| crystal | space group | method | remark | ΔHf [eV/atom] | expt. |
|---|---|---|---|---|---|
| PuSi2 | Cmmm | PET-OMat-S (machine-learned potential) | - | -0.54 | - |
| LaRuSi2 | Cmcm | vdW-DF-C09 | doubtful: it includes the strain energy of another functional's geometry | -0.82 | - |
| TiMoS2Te2 | P-6m2 | RPA@r2SCAN | - | -0.69 | - |
| B1 C1 Ni2 | Cc, no. 9 | OFR2 | doubtful: it includes the strain energy of another functional's geometry | 0.16 | - |
| C3 Sc1 Tl3 | P63/mmc, no. 194 | r2SCAN+rVV10 | - | 0.96 | - |
| GeSi8C3 | P3m1 | HSE06 hybrid DFT | doubtful: it includes the strain energy of another functional's geometry | 0.37 | - |
| InSnSe | R-3m | DFT-LDA | - | -0.27 | - |
| BaSi2 | P4332 | SG4 | - | -0.45 | BaSi2 (Pnma): formation enthalpy = -36.6 kcal/mol (298 K) |